Simulation summary

compound & space group & case & method & remark & result \\
\hline
hcp rhodium metal & - & under uniaxial strain of +0.5% in the [0001] direction & revPBE & - & density of states within about 0.2 eV of the Fermi level 1.757 states/eV per atom \\
CoNi₃B₂ & Fmm2, #42 & - & optB86b-vdW & - & density of states within about 0.2 eV of the Fermi level 0.745 states/eV per atom; spin polarisation near the Fermi level -15.29 %; largest spin moment on one atom 0.596 μB \\
CrTaNb₂N₄ & R3̄m, #166 & same cell size and shape as TiTaNb₂N₄ & PBEsol & doubtful & density of states within about 0.2 eV of the Fermi level 0.461 states/eV per atom; largest spin moment on one atom 2.323 μB \\
fluorite-type PtGa₂ & - & (001) biaxial strain, ε = +0.8% & LDA & - & density of states within about 0.2 eV of the Fermi level 0.380 states/eV per atom; mean Fermi velocity 10.56 10⁵ m/s; energy relative to the unstrained cell 0.517 meV/atom; mean in-plane stress, positive in tension 0.761 GPa \\
ZrWC & P3m1 & - & RPBE & - & density of states within about 0.2 eV of the Fermi level 0.524 states/eV per atom; mean Fermi velocity 2.051 10⁵ m/s \\
Zr₂PtNi & P4/mmm, #123 & - & PBEsol+SOC & - & density of states within about 0.2 eV of the Fermi level 1.109 states/eV per atom; mean Fermi velocity 3.904 10⁵ m/s \\
CaNi₂P₂ & I4/mmm, #139 & - & PBEsol & - & density of states within about 0.2 eV of the Fermi level 0.426 states/eV per atom \\
Co₂PtNi₂ & R3̄m, #166 & +1.6% biaxial (0001) strain at constant perpendicular cell length & PBE & - & density of states within about 0.2 eV of the Fermi level 1.261 states/eV per atom; spin polarisation near the Fermi level -74.01 %; largest spin moment on one atom 1.853 μB \\
TaWCo3Cu & R3m & +1% biaxial strain in the (0001) plane & PBE & - & density of states within about 0.2 eV of the Fermi level 1.280 states/eV per atom; energy relative to the unstrained cell 3.671 meV/atom; mean in-plane stress, positive in tension 4.675 GPa \\
TaSbCl & P3m1, #156 & at 8 gigapascals & vdW-DF-cx & - & density of states within about 0.2 eV of the Fermi level 0.423 states/eV per atom; mean Fermi velocity 5.619 10⁵ m/s \\
elemental silver (Ag) & - & at 4 gigapascals & optB88-vdW & - & density of states within about 0.2 eV of the Fermi level 0.267 states/eV per atom; mean Fermi velocity 14.27 10⁵ m/s \\
diiron silicide (Fe₂Si) & P6₃/mmc, #194 & - & BLYP & - & density of states within about 0.2 eV of the Fermi level 0.984 states/eV per atom; spin polarisation near the Fermi level -43.10 %; largest spin moment on one atom 2.049 μB \\